With AM05, we obtain for SrCaCo4B4 in F222 a DOS within ~0.4 eV of E_F of 0.327 states/eV per atom. With r2SCAN+SOC, we obtain for the (010) surface of Y5TeSe5 in C2/m (8.6 Å film) an E_vac − E_F of 2.85 eV. Calculations on Hf4Ni4BiSb3 in Fmm2 with r2SCAN+D3(BJ) yield an E_form of -0.43 eV per atom. Calculations on Sr4TiCoO8 in Cmmm with GGA-PBEsol (remark: doubtful: the average over energy may be far from the value at the Fermi level itself, and can even change the other way) yield a DOS within ~0.4 eV of E_F of 0.328 states/eV per atom. Calculations on Bi2 F1 In1 O4(010) surface in C2/m (5.1 Å thin film) with GGA-PBEsol yield an ionization potential of 5.43 eV. In the lab, Pb3O4 (P42/mbc) shows a band gap of 2.1 eV (n-type). With DD-RSH-CAM, we obtain for Tl_Pb (3-fold site) in minium (Pb3O4) (1 out of 12) a calculated largest gap near E_F of 1.659 eV, a calculated HOMO-LUMO gap of 1.659 eV, a net μ_spin per cell of 1 μ_B and a highest spin moment of any atom of 0.152 μ_B. In the lab, undoped Y2O3 (Ia-3) shows a band gap of 5.6 eV (approximate value). With HSE06 hybrid DFT, we obtain for Ta_Y (site 2 of 3) in B-type Y2O3 (1 out of 18) a calculated largest gap near E_F of 4.249 eV, a calculated HOMO-LUMO gap of 0.985 eV, a net μ_spin per cell of 2 μ_B and a highest spin moment of any atom of 1.071 μ_B. Calculations on the (11-20) surface plane of sodium rhodium sulfide (NaRhS2) in P-3m1 (7.2 Å thin film) with mTASK yield a calculated direct gap E_g,dir of 0.949 eV. Calculations on a neutral Al vacancy (next to 8 Al, 3 Mo and 1 Ta) in TaNbMoAl9 in Cm (36-atom cell, from the pure elements) with GGA-PBEsol yield an E_form of 1.35 eV. With GGA-PBEsol, we obtain for stannite Cu2HgGeS4(100) surface (8.2 Å thin film) a surface energy σ of 0.74 J/m2. With B3LYP, we obtain for double perovskite Ba2HoNbO6 a calculated largest gap near E_F of 4.841 eV, a calculated HOMO-LUMO gap of 4.841 eV and a highest spin moment of any atom of 3.923 μ_B. With GGA-PBEsol, we obtain for a film, in (110) orientation, of copper antimonide (Cu8Sb) (~11 Å thick, outermost Cu replaced by Mn) a DOS within ~0.2 eV of E_F of 0.687 states/eV per atom, a near-E_F spin polarization of -25.24 % and a highest spin moment of any atom of 3.524 μ_B. With MS-PBEl, we obtain for Pt5 S5 Se3 Te2 in P3m1 a DOS within ~0.4 eV of E_F of 0.251 states/eV per atom. Calculations on chromium rhodium nitride (Cr2RhN) in R3m with MACE-MPA-0 (machine-learned potential) yield an E_form of -0.32 eV per atom. Calculations on Al5 As3 Sb2(11-20) surface in R3m (8.3 Å thin film) with HSE06 hybrid DFT yield a calculated direct gap E_g,dir of 1.835 eV. Calculations on the (10-10) surface plane of cadmium mercury oxide (Cd2HgO3) in R-3m (5.9 Å thin film) with DFT-LDA (remark: doubtful: it includes the strain energy of another functional's geometry) yield a surface energy σ of 0.80 J/m2.